DFT results

Within optB88-vdW//r2SCAN+rVV10, the reaction [C4H9S]* + Al(iBu)3 → iBu* + [C4H9S]Al(iBu)2 (Al(iBu)3 = triisobutylaluminium) at a full inhibitor layer of butanethiol (bound by BuSH → C4H9S* + ½ H2; 6.1 per nm²) on pristine W(110) (lateral cell area: 1.48 nm²) (remark: not checked against measurements; an inhibitor lifts off the surface, over an unknown barrier; from a constrained structure, not a true saddle) is found to have a ΔE‡ relative to the separated reactants of 4.93 eV and a barrier height measured from the adsorbed state of 5.70 eV.

The reaction O-H* + HfCp(OMe)3 → O-Hf(OMe)3* + CpH (HfCp(OMe)3 = (cyclopentadienyl)trimethoxohafnium) at a full inhibitor layer of (dimethylamino)trimethylsilane (bound by SiMe3(NMe2) + H* → SiC3H9* + C2H7N; 2.5 per nm²) on amorphous HfO2 with 6.7 OH/nm² (lateral cell area: 1.19 nm²) was studied in optB88-vdW//r2SCAN+rVV10 (remark: not checked against measurements; one patch of a glass that a learned potential made), where its ΔE‡ relative to the separated reactants equals 1.03 eV, its barrier height measured from the adsorbed state equals 2.19 eV, its inhibitor-induced shift in transition-state energy (inhibited minus uninhibited surface, each at its best site) equals 2.67 eV, its energy of the adsorbed products relative to the separated reactants equals 0.80 eV and its reaction energy including product desorption, relative to the separated reactants equals -0.81 eV.